First-principles data

crystal, case, functional, remark, common logarithm of k_des in s⁻¹ for the volatile product at 250 °C, log10 of the probability of reaction per gas-surface collision at 250 °C
methylated a-SiO₂ (SiOCH model) with 2.8 Si-CH₃ and 1.4 OH per nm², "reaction O-H* + RuCpEt(CO)2 → O-RuEt(CO)2* + CpH (RuCpEt(CO)2 = dicarbonyl(cyclopentadienyl)(ethyl)ruthenium) at a full inhibitor layer of (dimethylamino)trimethylsilane (bound by SiMe3(NMe2) + H* → SiC3H9* + C2H7N; 0.7 per nm²), 10 Pa gas pressure, 1.45 nm² cell", transition-state theory on r2SCAN+rVV10, not checked against measurements; one patch of a glass that a learned potential made; the slab may have a lower form; with estimated vibrations, 9.4, -16.2